crystal; symmetry; system; theory; remark; result
SrCa2MoN4; Pmn21; at 2 GPa; N12; doubtful; hole mass (harmonic mean over directions) 1.683 m_e
CI3F; Pnma; on the lattice of CBr3F; PBEsol+D3(BJ); -; hole mass (harmonic mean over directions) 0.541 m_e
1T-PtS2; -; -; optB86b-vdW; -; hole mass (harmonic mean over directions) 0.542 m_e
monoclinic SnGe3Se3Te; #6; +1.2% (001) biaxial strain; rev-vdW-DF2; -; "hole mass (harmonic mean over directions) 0.383 m_e; energy relative to the unstrained cell 1.511 meV/atom; mean in-plane stress, positive in tension 0.824 GPa"
rhombohedral Li5HF4; #166; +1.5% (0001) biaxial strain; DFT (LDA); -; "hole mass (harmonic mean over directions) 1.500 m_e; energy relative to the unstrained cell 1.809 meV/atom; mean in-plane stress, positive in tension 2.463 GPa"
triclinic Hg3GeO4; #1; -1.5% (100) biaxial strain; DFT (LDA); -; hole mass (harmonic mean over directions) 1.188 m_e
rhombohedral Ba3La3LuO9; #146; -; SCAN+rVV10; -; hole mass (harmonic mean over directions) 1.542 m_e
rhombohedral PbZnTe2; #160; +2% (0001) biaxial strain; optB88-vdW; -; hole mass (harmonic mean over directions) 0.419 m_e
triclinic C22H10Cl4N2; #2; -; r²SCAN+rVV10; doubtful; hole mass (harmonic mean over directions) 2.463 m_e
tetragonal RbKTiCl6; #82; -; DFT-HSE06; doubtful; hole mass (harmonic mean over directions) 1.737 m_e
Cd2ZnSSe2; Cmc21; -2.4% uniaxial strain along [100]; DFT-r2SCAN; -; "hole mass (harmonic mean over directions) 0.324 m_e; energy relative to the unstrained cell 2.850 meV/atom; uniaxial stress, positive in tension -1.414 GPa"
Cu6TaVTe8; P-4m2; -; TASK; -; hole mass (harmonic mean over directions) 0.480 m_e
orthorhombic MgHg2Zn3Te6; #25; at a pressure of 4 GPa; GLLB-SC; -; hole mass (harmonic mean over directions) 0.231 m_e
MgAgGaSe3; Cm; -; DFT-r2SCAN; -; "hole mass (harmonic mean over directions) 0.862 m_e; shear modulus (Hill average) 16.20 GPa; Young's modulus (Hill average) 44.17 GPa; Poisson's ratio (Hill average) 0.363; longitudinal speed of sound in a polycrystal 3.966 km/s"
tetragonal Sr3In2O6; #139; +0.75% (001) biaxial strain; HLE16; -; hole mass (harmonic mean over directions) 1.519 m_e
Cs2H2Te; C2/c; -1% biaxial strain in the (010) plane; DFT (LDA); doubtful; hole mass (harmonic mean over directions) 1.881 m_e
triclinic Sb3As5O14; #2; -; DFT-PBEsol; -; hole mass (harmonic mean over directions) 1.759 m_e
hexagonal Rb2AgCuTe2; #187; fixed K2AgCuTe2 cell; mBEEF; -; hole mass (harmonic mean over directions) 0.185 m_e
NaRhS2; P-3m1; -; r²SCAN+SOC; -; hole mass (harmonic mean over directions) 1.355 m_e
tetragonal Pb3Zn2S5; #139; -; TASK; -; hole mass (harmonic mean over directions) 0.437 m_e
monoclinic Sc2Bi2Sb2Te9; #8; -; r²SCAN+D3(BJ); -; hole mass (harmonic mean over directions) 0.264 m_e
tetragonal CuPN2; #122; -0.8% (100) biaxial strain; TASK; doubtful; hole mass (harmonic mean over directions) 2.288 m_e
tetragonal BeMnS2; #122; -; DFT (LDA); -; "hole mass (harmonic mean over directions) 1.233 m_e; largest spin moment on one atom 3.574 μB"
β-Y2NCl3; #12; uniaxial strain ∥ [010]: +2.4%; DFT-r2SCAN; -; "hole mass (harmonic mean over directions) 2.620 m_e; energy relative to the unstrained cell 3.374 meV/atom; uniaxial stress, positive in tension 2.021 GPa"
monoclinic Ga5P3As2; #5; -; DFT-r2SCAN; -; hole mass (harmonic mean over directions) 0.189 m_e
GeCl3F3Si; C2/m; -; rVV10; doubtful; hole mass (harmonic mean over directions) 1.571 m_e
tetragonal LuSb2O4Cl; #123; -; MGGAC; -; hole mass (harmonic mean over directions) 0.814 m_e
tetragonal FrLiHgTe2; #119; -; WC; -; hole mass (harmonic mean over directions) 0.270 m_e
monoclinic YNaSn2S4; #10; -; DFT-r2SCAN; -; hole mass (harmonic mean over directions) 0.389 m_e
trigonal IrSeF; #156; -; DFT (LDA); -; hole mass (harmonic mean over directions) 0.473 m_e
monoclinic Ag2CO3; -; -; DFT-r2SCAN; doubtful; hole mass (harmonic mean over directions) 1.140 m_e
orthorhombic BaScAgTe3; #63; -; DFT-PBEsol; doubtful: the gap is so narrow that the bands may be inverted; hole mass (harmonic mean over directions) 0.241 m_e